{"formula": "reaction Ta(CH3O)* → Ta* + CH3O* on N-terminated ε-TaN(10-11)", "xc": "harmonic transition-state theory on RPBE//rev-vdW-DF2", "200 °C forward rate constant, log10(k/s⁻¹)": -3.1, "300 °C forward rate constant, log10(k/s⁻¹)": -0.5, "400 °C forward rate constant, log10(k/s⁻¹)": 1.3, "log10 of the reverse reaction rate per site in s⁻¹ at unit coverages and 300 °C": 9.4}